First-principles data

a-SiO2 with a surface OH coverage of 4.1 per nm², SiCl4 adsorbed, lateral cell area 1.45 nm², under 10 Pa of gas | transition-state theory on HSE06-D3(BJ)//r2SCAN+rVV10 (remark: not checked against measurements; one patch of a glass that a learned potential made; the reference surface relaxed to a lower form; the slab has a lower form) | log10 θ_mol,eq (fractional, non-reactive) at 250 °C: -5.3
a-Al2O3 with a surface OH coverage of 7.2 per nm², MoOCl4 adsorbed on a full inhibitor layer of aniline (bound by aniline + OH* → C6H6N* + H2O; 4.5 per nm²), less one molecule per cell,, lateral cell area 1.11 nm², under 10 Pa of gas | transition-state theory on optB88-vdW//r2SCAN+rVV10 (remark: not checked against measurements; one patch of a glass that a learned potential made; the slab has a lower form; with estimated vibrations) | log10 θ_mol,eq (fractional, non-reactive) at 400 °C: -4.2
clean (110) surface of tungsten, bis(ethylcyclopentadienyl)ruthenium adsorbed on a full inhibitor layer of butanal (bound by butanal → C4H7O* + ½ H2; 4.0 per nm²), lateral cell area 1.48 nm², under 10 Pa of gas | transition-state theory on optB88-vdW//r2SCAN+rVV10 (remark: not checked against measurements; with estimated vibrations) | log10 θ_mol,eq (fractional, non-reactive) at 250 °C: -6.7
clean (0001) surface of ruthenium, H2 adsorbed on a full inhibitor layer of trimethoxy(propyl)silane (bound by Si(nPr)(OMe)3 → SiC6H15O3* + ½ H2; 1.9 per nm²), lateral cell area 1.57 nm², under 10 Pa of gas | transition-state theory on r2SCAN+rVV10 (remark: this method missed its lab check on layers' densities and losses; the adsorbed molecule has a nearly broken bond; the reference surface relaxed to a lower form) | log10 θ_mol,eq (fractional, non-reactive) at 250 °C: -6.7
β-Si3N4(0001) with 6.0 × 10¹⁴ cm⁻² OH and 6.0 × 10¹⁴ cm⁻² NH, tetrakis(dimethylamido)hafnium adsorbed, lateral cell area 1.50 nm², under 10 Pa of gas | transition-state theory on r2SCAN+rVV10 (remark: not checked against measurements; the slab has a lower form) | log10 θ_mol,eq (fractional, non-reactive) at 250 °C: -7.4
bare Mo(110), MoCl5 adsorbed on a full inhibitor layer of ethanethiol (bound by EtSH → C2H5S* + ½ H2; 5.9 per nm²), less one molecule per cell,, 1.54 nm² cell, gas at 10 Pa | transition-state theory on r2SCAN+rVV10 (remark: not checked against measurements; the inhibitors move aside, over an unknown barrier; with estimated vibrations) | log10 θ_mol,eq (fractional, non-reactive) at 400 °C: 0.0
clean (111) surface of copper, Hf(NO3)4 adsorbed on a full inhibitor layer of acetic acid (bound by AcOH → C2H3O2* + ½ H2; 6.7 per nm²), less one molecule per cell,, lateral cell area 1.48 nm², under 10 Pa of gas | transition-state theory on optB88-vdW//r2SCAN+rVV10 (remark: not checked against measurements; with estimated vibrations) | log10 θ_mol,eq (fractional, non-reactive) at 250 °C: -5.5
amorphous Ta2O5 surface model with OH at 4.7 nm⁻² and a bound Mo(CO)5 species produced from Mo(CO)6 with loss of CO, H2 adsorbed, lateral cell area 1.27 nm², under 10 Pa of gas | transition-state theory on rev-vdW-DF2//r2SCAN+rVV10 (remark: not checked against measurements; one patch of a glass that a learned potential made; the slab has a lower form) | log10 θ_mol,eq (fractional, non-reactive) at 250 °C: -7.4
clean (111) surface of platinum, H2O adsorbed on a full inhibitor layer of (dimethylamino)trimethylsilane (bound by SiMe3(NMe2) → SiC5H14N* + ½ H2; 1.8 per nm²), lateral cell area 1.67 nm², under 10 Pa of gas | transition-state theory on r2SCAN+rVV10 (remark: this method missed its lab check on layers' densities and losses) | log10 θ_mol,eq (fractional, non-reactive) at 250 °C: -7.0
Cu2O(100) with 5.6 bridging OH per nm² (a model of copper's native oxide), H2O adsorbed on a full inhibitor layer of acetylacetone (enol) (bound by Hacac + OH* → C5H7O2* + H2O; 2.8 per nm²), 1.43 nm² cell, gas at 10 Pa | transition-state theory on optB88-vdW//r2SCAN+rVV10 (remark: r2SCAN+rVV10 missed its lab check on layers' densities and losses) | log10 θ_mol,eq (fractional, non-reactive) at 250 °C: -7.8
bare TiN(100), bis(tert-butylimido)bis(dimethylamido)molybdenum adsorbed on a full inhibitor layer of butanal (bound by butanal → C4H7O* + ½ H2; 5.6 per nm²), 1.78 nm² cell, gas at 10 Pa | transition-state theory on r2SCAN+rVV10 (remark: not checked against measurements; its electronic state is in doubt; with estimated vibrations) | log10 θ_mol,eq (fractional, non-reactive) at 250 °C: -10.2
a-HfO2 with a surface OH coverage of 6.7 per nm², trimethoxy(propyl)silane adsorbed, lateral cell area 1.19 nm², under 10 Pa of gas | transition-state theory on ωB97M-V//r2SCAN+rVV10 (remark: not checked against measurements; one patch of a glass that a learned potential made) | log10 θ_mol,eq (fractional, non-reactive) at 250 °C: -1.5